1. Ni2CuAl in P4/mmm: r2SCAN+rVV10 product of resistivity and electron mean free path in the ab plane 23.45 10⁻¹⁶ Ω m², (ρλ)_c 12.67 10⁻¹⁶ Ω m²
2. VZn3Cu2 in P4/mmm: PBEsol product of resistivity and electron mean free path in the ab plane 8.321 10⁻¹⁶ Ω m², (ρλ)_c 12.75 10⁻¹⁶ Ω m², ν_H 0.329, longitudinal wave speed c_L in a polycrystal 5.168 km s⁻¹, speed of sound (shear waves, polycrystal) 2.607 km s⁻¹, elastic Debye temperature θ_D 374.5 K
3. Au3Zn in I4/mmm: PBEsol product of resistivity and electron mean free path in the ab plane 9.692 10⁻¹⁶ Ω m², (ρλ)_c 7.819 10⁻¹⁶ Ω m²
4. Mo2RhNi in P4/mmm: r2SCAN product of resistivity and electron mean free path in the ab plane 8.302 10⁻¹⁶ Ω m², (ρλ)_c 10.07 10⁻¹⁶ Ω m²
5. La3ZnSn2 in P4/mmm: PBEsol product of resistivity and electron mean free path in the ab plane 13.88 10⁻¹⁶ Ω m², (ρλ)_c 23.26 10⁻¹⁶ Ω m², ν_H 0.342, longitudinal wave speed c_L in a polycrystal 3.317 km s⁻¹, speed of sound (shear waves, polycrystal) 1.625 km s⁻¹, elastic Debye temperature θ_D 179.9 K
6. MgPtP in P-6m2, on the lattice of MgNiP: r2SCAN product of resistivity and electron mean free path in the ab plane 8.305 10⁻¹⁶ Ω m², (ρλ)_c 17.46 10⁻¹⁶ Ω m²
7. BaNiZn in P-6m2: SG4 product of resistivity and electron mean free path in the ab plane 18.58 10⁻¹⁶ Ω m², (ρλ)_c 21.36 10⁻¹⁶ Ω m²
8. V2ZnCu in P4mm, on the lattice of V2AuCu: r2SCAN product of resistivity and electron mean free path in the ab plane 5.971 10⁻¹⁶ Ω m², (ρλ)_c 23.84 10⁻¹⁶ Ω m²
9. HfZn3 in P4/mmm: PBEsol product of resistivity and electron mean free path in the ab plane 9.136 10⁻¹⁶ Ω m², (ρλ)_c 12.77 10⁻¹⁶ Ω m², ν_H 0.311, longitudinal wave speed c_L in a polycrystal 4.115 km s⁻¹, speed of sound (shear waves, polycrystal) 2.156 km s⁻¹, elastic Debye temperature θ_D 287.8 K
10. AgCu in P63/mmc, on the lattice of SnCu: r2SCAN product of resistivity and electron mean free path in the ab plane 13.94 10⁻¹⁶ Ω m², (ρλ)_c 9.435 10⁻¹⁶ Ω m²
11. ZrAgSn in I4mm, on the lattice of ZrAgAl: r2SCAN+D3(BJ)-ATM product of resistivity and electron mean free path in the ab plane 10.52 10⁻¹⁶ Ω m², (ρλ)_c 22.54 10⁻¹⁶ Ω m²
12. IrPt3 in I4/mmm: SOGGA product of resistivity and electron mean free path in the ab plane 4.177 10⁻¹⁶ Ω m², (ρλ)_c 5.302 10⁻¹⁶ Ω m²